Calculated properties

Q: What does HSE06 hybrid DFT give for Vac_Se in triclinic TeSe in #1 (1a (0.5, 0.23, 0.68)) (remark: further charges may be stable)?
A: The ε(0/1-) − Ev is 0.44 eV, the Ec − ε(0/1-) is 0.58 eV, the ε(1-/2-) − Ev is 0.65 eV and the Ec − ε(1-/2-) is 0.37 eV.

Task: estimate the r2SCAN with HSE06 band edges result for Vac_Nb in tetragonal NbGaSr2O6 in #87.
Answer: ε(0/1-) − Ev 1.71 eV and Ec − ε(0/1-) 3.25 eV

Q: What does r2SCAN with HSE06 band edges give for Nb on W's site in YCuW2O8 in P-1 (remark: further charges may be stable)?
A: The ε(0/1-) − Ev is 0.71 eV and the Ec − ε(0/1-) is 1.66 eV.

Task: estimate the HSE06 hybrid DFT result for Cr on Sn's site in chalcopyrite BeSnAs2 in I-42d.
Answer: ε(0/1-) − Ev 0.30 eV, Ec − ε(0/1-) 1.03 eV, ε(1-/2-) − Ev 1.08 eV and Ec − ε(1-/2-) 0.25 eV